DFT results

DFT-PBE predicts that Ta3Co8Al in C2/m (at 1.5 GPa) has an a of 8.791 Å, a b-axis length of 5.332 Å, a c-axis lattice parameter of 6.776 Å, a volumetric mass density of 11.78 g cm⁻³, an avg. NN distance r$_{NN}$ of 2.476 Å and a minimum first-shell coordination distance d$_{min}$ of Ta of 2.511 Å.
rev-vdW-DF2 predicts that AlPb2NbO6 in I4mm (Amm2 order with 100% unlike pairs) (remark: doubtful) has a directionally averaged hole effective mass (harmonic mean) of 0.457 m_e.